Calculations on Sc₂N (P6₃mc) ((112̄0) biaxial strain, ε = +2.4%) with DFT (r2SCAN) yield a volume of 16.7 Å³ per atom.

With hybrid DFT (HSE06), we obtain for Ru₂Al₃ (I4/mmm) a lowest optical phonon at the zone centre (negative if imaginary) of 149.4 cm⁻¹.

With DFT (PBEsol), we obtain for MgCdHg₂S₄ (Pm) (remark: doubtful: two programs disagree under PBEsol) a mean electronic relative permittivity of 7.185 and a long-wavelength refractive index (mean over directions) of 2.680.

Calculations on ordered BeTe₀.₇₅Se₀.₂₅ (Amm2) (under biaxial strain of +3% in the (010) plane, other dimensions fixed) with DFT (r2SCAN) (remark: without LO-TO splitting) yield a highest zone-center phonon of 488 cm⁻¹.